According to r2SCAN meta-GGA, BaSbF5 in Pbcm has a band edge's slope at 300 K (conduction edge at a fixed lattice) of -0.75 meV/K, a band edge's zero point shift (conduction edge at a fixed lattice) of -252 meV and a band edge's shift at 300 K (conduction edge at a fixed lattice) of -389 meV.

At the r2SCAN meta-GGA level, Cu2MgSiS4 in Pmn21 shows a band edge's slope at 300 K (valence edge at a fixed lattice) of 0.06 meV/K, a band edge's zero point shift (valence edge at a fixed lattice) of 41 meV and a band edge's shift at 300 K (valence edge at a fixed lattice) of 47 meV.

According to r2SCAN meta-GGA, ordered ZnTe0.5Se0.5 in P-4m2 has a band edge's slope at 300 K (conduction edge at a fixed lattice) of -0.16 meV/K, a band edge's zero point shift (conduction edge at a fixed lattice) of -20 meV and a band edge's shift at 300 K (conduction edge at a fixed lattice) of -57 meV.

At the r2SCAN meta-GGA level, SrAl2Se4 in Cccm shows a band edge's slope at 300 K (valence edge at a fixed lattice) of 0.39 meV/K, a band edge's zero point shift (valence edge at a fixed lattice) of 80 meV and a band edge's shift at 300 K (valence edge at a fixed lattice) of 162 meV.

According to r2SCAN meta-GGA, delafossite copper(I) gallium oxide has a band edge's slope at 300 K (conduction edge at a fixed lattice) of -0.27 meV/K, a band edge's zero point shift (conduction edge at a fixed lattice) of -100 meV and a band edge's shift at 300 K (conduction edge at a fixed lattice) of -153 meV.

At the r2SCAN meta-GGA level, BeCdSn2P4 in I-4 shows a band edge's slope at 300 K (valence edge at a fixed lattice) of 0.11 meV/K, a band edge's zero point shift (valence edge at a fixed lattice) of 24 meV and a band edge's shift at 300 K (valence edge at a fixed lattice) of 45 meV.

At the r2SCAN meta-GGA level, W3MoS8 in P-6m2 shows a band edge's slope at 300 K (conduction edge at a fixed lattice) of -0.19 meV/K, a band edge's zero point shift (conduction edge at a fixed lattice) of -37 meV and a band edge's shift at 300 K (conduction edge at a fixed lattice) of -73 meV.

At the r2SCAN meta-GGA level, ordered Cd0.75Zn0.25S in P-43m shows a band edge's slope at 300 K (valence edge at a fixed lattice) of 0.18 meV/K, a band edge's zero point shift (valence edge at a fixed lattice) of 53 meV and a band edge's shift at 300 K (valence edge at a fixed lattice) of 87 meV.

At the r2SCAN meta-GGA level, MgZn2N2 in P-3m1 shows a band edge's slope at 300 K (conduction edge at a fixed lattice) of -0.11 meV/K, a band edge's zero point shift (conduction edge at a fixed lattice) of -58 meV and a band edge's shift at 300 K (conduction edge at a fixed lattice) of -73 meV.

According to r2SCAN meta-GGA, Sr3AlO4F in I4/mcm has a band edge's slope at 300 K (valence edge at a fixed lattice) of 0.20 meV/K, a band edge's zero point shift (valence edge at a fixed lattice) of 318 meV and a band edge's shift at 300 K (valence edge at a fixed lattice) of 304 meV.

According to r2SCAN meta-GGA, 4H-ZnS in P63mc has a band edge's slope at 300 K (valence edge at a fixed lattice) of 0.18 meV/K, a band edge's zero point shift (valence edge at a fixed lattice) of 53 meV and a band edge's shift at 300 K (valence edge at a fixed lattice) of 88 meV.

At the r2SCAN meta-GGA level, β-tantalum oxide nitride shows a band edge's slope at 300 K (valence edge at a fixed lattice) of 0.20 meV/K, a band edge's zero point shift (valence edge at a fixed lattice) of 149 meV and a band edge's shift at 300 K (valence edge at a fixed lattice) of 180 meV.

At the r2SCAN meta-GGA level, AgGaO2 (silver gallate) in Pna21 (remark: By 300 K the gap moves by over half of itself, which is too much for a theory of second order) shows a band edge's slope at 300 K (conduction edge at a fixed lattice) of 0.00 meV/K, a band edge's zero point shift (conduction edge at a fixed lattice) of -53 meV and a band edge's shift at 300 K (conduction edge at a fixed lattice) of -43 meV.

According to r2SCAN meta-GGA, ordered Hf0.5Zr0.5O2 in P-1 has a band edge's slope at 300 K (valence edge at a fixed lattice) of 0.34 meV/K, a band edge's zero point shift (valence edge at a fixed lattice) of 266 meV and a band edge's shift at 300 K (valence edge at a fixed lattice) of 322 meV.

According to r2SCAN meta-GGA, ordered In0.75Al0.25P in P-43m has a band edge's slope at 300 K (valence edge at a fixed lattice) of 0.15 meV/K, a band edge's zero point shift (valence edge at a fixed lattice) of 34 meV and a band edge's shift at 300 K (valence edge at a fixed lattice) of 65 meV.

According to r2SCAN meta-GGA, ordered WSe0.5S1.5 in Pm has a band edge's slope at 300 K (valence edge at a fixed lattice) of 0.00 meV/K, a band edge's zero point shift (valence edge at a fixed lattice) of 1 meV and a band edge's shift at 300 K (valence edge at a fixed lattice) of 1 meV.

According to r2SCAN meta-GGA, gahnite (zinc aluminate) has a band edge's slope at 300 K (valence edge at a fixed lattice) of 0.19 meV/K, a band edge's zero point shift (valence edge at a fixed lattice) of 308 meV and a band edge's shift at 300 K (valence edge at a fixed lattice) of 332 meV.

At the r2SCAN meta-GGA level, wurtzite ZnTe in P63mc shows a band edge's slope at 300 K (valence edge at a fixed lattice) of 0.13 meV/K, a band edge's zero point shift (valence edge at a fixed lattice) of 19 meV and a band edge's shift at 300 K (valence edge at a fixed lattice) of 50 meV.

At the r2SCAN meta-GGA level, Mg2Mo3O8 in P63mc shows a band edge's slope at 300 K (conduction edge at a fixed lattice) of -0.15 meV/K, a band edge's zero point shift (conduction edge at a fixed lattice) of -331 meV and a band edge's shift at 300 K (conduction edge at a fixed lattice) of -352 meV.

At the r2SCAN meta-GGA level, ordered In0.5Al0.5Sb in I-42d shows a band edge's slope at 300 K (conduction edge at a fixed lattice) of -0.15 meV/K, a band edge's zero point shift (conduction edge at a fixed lattice) of -12 meV and a band edge's shift at 300 K (conduction edge at a fixed lattice) of -48 meV.

At the r2SCAN meta-GGA level, ordered InAs0.75P0.25 in P-43m shows a band edge's slope at 300 K (conduction edge at a fixed lattice) of -0.05 meV/K, a band edge's zero point shift (conduction edge at a fixed lattice) of -8 meV and a band edge's shift at 300 K (conduction edge at a fixed lattice) of -20 meV.

At the r2SCAN meta-GGA level, CdZn4Se4S in Imm2 shows a band edge's slope at 300 K (valence edge at a fixed lattice) of 0.17 meV/K, a band edge's zero point shift (valence edge at a fixed lattice) of 42 meV and a band edge's shift at 300 K (valence edge at a fixed lattice) of 79 meV.

At the r2SCAN meta-GGA level, MgWO4 (magnesium wolframate) in P2/c shows a band edge's slope at 300 K (conduction edge at a fixed lattice) of -0.13 meV/K, a band edge's zero point shift (conduction edge at a fixed lattice) of -254 meV and a band edge's shift at 300 K (conduction edge at a fixed lattice) of -268 meV.

At the r2SCAN meta-GGA level, orthorhombic BaZn2As2 shows a band edge's slope at 300 K (conduction edge at a fixed lattice) of -0.10 meV/K, a band edge's zero point shift (conduction edge at a fixed lattice) of -20 meV and a band edge's shift at 300 K (conduction edge at a fixed lattice) of -43 meV.

At the r2SCAN meta-GGA level, BeBr2 (beryllium dibromide) in Ibam shows a band edge's slope at 300 K (valence edge at a fixed lattice) of 0.38 meV/K, a band edge's zero point shift (valence edge at a fixed lattice) of 156 meV and a band edge's shift at 300 K (valence edge at a fixed lattice) of 231 meV.

According to r2SCAN meta-GGA, Ga2Te5 (digallium pentatelluride) in I4/m has a band edge's slope at 300 K (conduction edge at a fixed lattice) of -0.27 meV/K, a band edge's zero point shift (conduction edge at a fixed lattice) of -26 meV and a band edge's shift at 300 K (conduction edge at a fixed lattice) of -90 meV.

According to r2SCAN meta-GGA, YAl3N4 in Cm has a band edge's slope at 300 K (conduction edge at a fixed lattice) of -0.27 meV/K, a band edge's zero point shift (conduction edge at a fixed lattice) of -132 meV and a band edge's shift at 300 K (conduction edge at a fixed lattice) of -179 meV.

At the r2SCAN meta-GGA level, zinc metagermanate ilmenite shows a band edge's slope at 300 K (conduction edge at a fixed lattice) of -0.23 meV/K, a band edge's zero point shift (conduction edge at a fixed lattice) of -146 meV and a band edge's shift at 300 K (conduction edge at a fixed lattice) of -179 meV.

According to r2SCAN meta-GGA, Al2SiO5 in Pnnm has a band edge's slope at 300 K (valence edge at a fixed lattice) of 0.44 meV/K, a band edge's zero point shift (valence edge at a fixed lattice) of 555 meV and a band edge's shift at 300 K (valence edge at a fixed lattice) of 608 meV.

According to r2SCAN meta-GGA, zinc-blende ZnSe in F-43m has a band edge's slope at 300 K (valence edge at a fixed lattice) of 0.18 meV/K, a band edge's zero point shift (valence edge at a fixed lattice) of 35 meV and a band edge's shift at 300 K (valence edge at a fixed lattice) of 74 meV.

At the r2SCAN meta-GGA level, Cu2AlBS4 in I-4 shows a band edge's slope at 300 K (valence edge at a fixed lattice) of 0.00 meV/K, a band edge's zero point shift (valence edge at a fixed lattice) of 34 meV and a band edge's shift at 300 K (valence edge at a fixed lattice) of 27 meV.

At the r2SCAN meta-GGA level, ZnSnSbP in Cc shows a band edge's slope at 300 K (valence edge at a fixed lattice) of 0.07 meV/K, a band edge's zero point shift (valence edge at a fixed lattice) of 12 meV and a band edge's shift at 300 K (valence edge at a fixed lattice) of 28 meV.